First-principles data

[LAK] Ba₂PbZr₃O₉ (space group P4/mmm), under 5 GPa (remark: doubtful): electron effective mass = 0.91 mₑ
[GLLB-SC] tetragonal rutile SnO₂, (110) biaxial strain, ε_∥ = +1.5%, ε_⊥ = 0: electron effective mass = 0.23 mₑ [lab value: unstrained SnO2 (P42/mnm): electron mass = 0.3 m_e (density-of-states)]